AM05 run on Ta2Nb2Ru (space group I4/mmm), (001) surface, 16.3 Å film finished: work function = 3.25 eV
DFT (LDA) run on CdPbAsSb (space group Cm) finished: calculated band gap = 0.00 eV
DFT (r2SCAN) run on 15R-SZn, substitutional Ag impurity at the Zn site (AgZn) (site 4 of 5), 1 in 15 finished: substitution energy = 2.63 eV
DFT-PBEsol run on tetragonal BaFeSi3 (space group I4mm), (100)-oriented surface, 12.7 Å film (remark: doubtful) finished: density of states within about 0.2 eV of the Fermi level = 0.734 states/eV per atom, spin polarisation near the Fermi level = -12.01 %, largest spin moment on one atom = 2.066 μB
rev-vdW-DF2 run on orthorhombic Cs2LiSb (space group Cmcm), (010)-oriented surface, 13.1 Å film (remark: doubtful: it includes the strain energy of another functional's geometry) finished: surface energy = 0.49 J/m2
r2SCAN+rVV10 run on trigonal CCrGaTa (space group P-3m1) finished: density of states within about 0.2 eV of the Fermi level = 0.537 states/eV per atom
rVV10 run on triclinic Ga3In5S4Se4 (space group P1), substitutional Br impurity at the Se site (BrSe) (site 2 of 4), 1 in 8 finished: lattice constant a = 3.939 Å, lattice constant b = 6.834 Å, lattice constant c = 16.75 Å, mean distance from the doped site to its 3 nearest neighbours = 2.775 Å, change in volume per atom = 0.960 %
r2SCAN+rVV10 run on hexagonal MoTe8TiW2 (space group P-6m2), neutral W monovacancy (VW), 36-atom cell finished: density of states within about 0.4 eV of the Fermi level = 0.473 states/eV per atom
HSE12s run on NiAs-type NiPo, (10-10)-oriented surface, 3.6 Å film finished: work function = 4.43 eV
HSE12s run on kotulskite (PdTe) finished: density of states within about 0.4 eV of the Fermi level = 0.412 states/eV per atom
MACE-MPA-0 (machine-learned potential) run on tetragonal B2BaRh2 (space group I4/mmm) finished: formation energy = -0.49 eV/atom
DFT (r2SCAN) run on KPbF2Br (space group Cmcm), (100) surface, 11.9 Å film finished: ionization energy = 6.52 eV